DFT results

[r²SCAN] low-density amorphous InGaZnO4 (5.24 g/cm³), O atom (bonded to 1 In and 3 Zn at 1.96 to 2.14 Å), defect-free, quenched sample 4 (remark: such values missed their lab check; a learned potential made the glass): quadrupole coupling C_Q of ¹⁷O = 2.26 MHz, field-gradient asymmetry η = 0.88